First-principles data

Al₂O₃/SiO₂ bilayer on (001) silicon, Si dangling bond (backed by three Si) (charge 0; spin moment 1 μB; 0.5 Å into the Si from the Si/SiO2 interface at the channel's upper face; nearest its centre are Si at 0.0 Å, Si at 2.4 Å and Si at 2.4 Å) in a stack; PBEsol on HSE06 geometries (remark: atoms' shifts narrowly missed their lab check; one small model of the interface); initial-state Si 2p binding-energy shift caused by the defect (one atom 0.0 Å from the defect's centre): 0.18 eV; initial-state Si 2p binding-energy shift caused by the defect (mean over 3 atoms 2.4 Å from the defect's centre): 0.03 eV; initial-state Si 2p binding-energy shift caused by the defect (one atom 3.4 Å from the defect's centre): 0.04 eV; initial-state Si 2p binding-energy shift caused by the defect (one atom 3.5 Å from the defect's centre): 0.03 eV; initial-state O 1s binding-energy shift caused by the defect (one atom 3.6 Å from the defect's centre): 0.00 eV; initial-state Si 2p binding-energy shift caused by the defect (one atom 3.7 Å from the defect's centre): 0.01 eV
Si3N4 on the polar faces of GaN, N vacancy (charge 0; spin moment 1 μB; 3.4 Å into the amorphous Si3N4 from the interface at the Ga face (0001) of GaN; nearest its centre are Si at 1.5 Å, Si at 1.7 Å and Si at 1.8 Å) in a stack; PBEsol on HSE06 geometries (remark: atoms' shifts narrowly missed their lab check; one small model of the interface); initial-state Si 2p binding-energy shift caused by the defect (one atom 1.5 Å from the defect's centre): 0.46 eV; initial-state Si 2p binding-energy shift caused by the defect (one atom 1.7 Å from the defect's centre): -0.09 eV; initial-state Si 2p binding-energy shift caused by the defect (one atom 1.8 Å from the defect's centre): -0.09 eV; initial-state N 1s binding-energy shift caused by the defect (one atom 2.6 Å from the defect's centre): 0.36 eV; initial-state N 1s binding-energy shift caused by the defect (one atom 2.7 Å from the defect's centre): 0.09 eV; initial-state N 1s binding-energy shift caused by the defect (mean over 3 atoms 2.8 Å from the defect's centre, the lower in value of 2 sorts there): 0.08 eV
SiO₂ on (111) silicon (model 2), Si dangling bond (backed by three Si, a centre of the Pb family) (charge 0; spin moment 1 μB; 1.6 Å into the Si from the interface; nearest its centre are Si at 0.0 Å, Si at 2.3 Å and Si at 2.3 Å) in a stack; PBEsol on HSE06 geometries (remark: atoms' shifts narrowly missed their lab check; one small model of the interface); initial-state Si 2p binding-energy shift caused by the defect (one atom 3.9 Å from the defect's centre): 0.00 eV; initial-state Si 2p binding-energy shift caused by the defect (mean over 2 atoms 4.0 Å from the defect's centre): 0.00 eV; initial-state O 1s binding-energy shift caused by the defect (mean over 2 atoms 4.3 Å from the defect's centre): 0.00 eV